Simulation summary

compound & space group & system & functional & remark & electron affinity χ [eV] \\
\hline
rhombohedral CdAt$_{2}$ & R-3m & nanosheet, 1-layer & r2SCAN+rVV10 & - & 3.69 \\
tetragonal BaSrTe$_{2}$ & P4/mmm & (110) facet, slab thickness = 6.8 Å & DFT-HSE06 & - & 2.22 \\
AcGaF6 & R-3m & (11-20) surface, 3.6 Å film & DFT-PBEsol & - & 2.91 \\
KMnCl3 & P21/m & (001) surface, 8.0 Å film & HISS & not the ground state & 1.72 \\
monoclinic Hf$_{2}$S$_{2}$SeTe & Pm & nanosheet, 1-layer & DFT-r2SCAN & - & 5.04 \\
monoclinic GaAlSSe$_{2}$ & Cc & (010) facet, slab thickness = 23.0 Å & DFT-r2SCAN & - & 3.72 \\
tetragonal SiSn & P4$_{3}$22 & (110) facet, hydrogen-terminated film, 8.5 Å thick & DFT-r2SCAN & - & 3.60 \\
trigonal NaAgCdSe$_{2}$ & P3m1 & (11-20) facet, slab thickness = 4.3 Å & DFT-PBEsol & - & 2.77 \\
MgAgP & F-43m & (110) surface, 10.7 Å film & rSCAN & - & 4.06 \\
Zr2N2O & C2/m & (100) surface, 15.6 Å film & DFT-HSE06 & - & 2.16 \\
Rb2AuCuTe2 & C2/m & (010) surface, 8.1 Å film & DFT-HSE06 & - & 2.84 \\
monoclinic AgPb$_{2}$ClBr$_{4}$ & C2/m & (100) facet, slab thickness = 17.8 Å & PBEsol+D3(BJ) & - & 4.43 \\
monoclinic CsK$_{4}$H$_{5}$ & C2/m & (110) facet, slab thickness = 11.5 Å & GAM & - & 1.19 \\
GaAl2As3 & Pmn21 & (100) surface, 6.0 Å film & r2SCAN+SOC & - & 4.90 \\
hexagonal YbAuSb & P6$_{3}$mc & (10-10) facet, slab thickness = 16.1 Å & DFT-r2SCAN & 4f levels left out & 4.14 \\
monoclinic Cu$_{2}$HgIn$_{2}$S$_{5}$ & Cm & (010) facet, slab thickness = 7.9 Å & r2SCAN+rVV10 & - & 4.43 \\
scheelite-type ScVO4 & I41/a & (001) surface, 7.9 Å film & DFT-PBEsol & - & 5.38 \\
Pd2S3 & Pmmn & sheet, 2 layers & vdW-DF-cx & - & 4.71 \\
perovskite YGaO3 & Pnma & (100) surface, 11.1 Å film & DFT-HSE06 & - & 2.86 \\
monoclinic Ga$_{4}$AlAsSb$_{4}$ & Cm & (010) facet, slab thickness = 6.4 Å & HISS & - & 4.53 \\
orthorhombic In$_{3}$NP$_{2}$ & Cmc2$_{1}$ & (110) facet, slab thickness = 7.7 Å & N12 & - & 3.93 \\
orthorhombic BiFeO$_{3}$ & - & (100) facet, slab thickness = 5.5 Å & DFT-HSE06 & not the ground state & 3.51 \\
monoclinic HfTiS$_{4}$ & P2$_{1}$ & (100) facet, slab thickness = 17.4 Å & HSE12 & - & 5.26 \\
hexagonal BaSrO$_{2}$ & P-6m2 & (11-20) facet, slab thickness = 5.5 Å & DFT-HSE06 & - & 1.28 \\